Within HSE06 hybrid DFT, a Si vacancy defect (Vac_Si) in α-quartz silicon dioxide (space group P3221) (spin-polarized, total moment 1 μB at charge state -3 and 0 μB at charge state -4, not the lowest-energy structure but a metastable one at charge state -3) (remark: an unsure charge correction) is found to have a mass-weighted displacement ΔQ between charge states -3 and -4 of 2.08 amu^½ Å and a maximum atomic displacement between charge states -3 and -4 of 0.20 Å.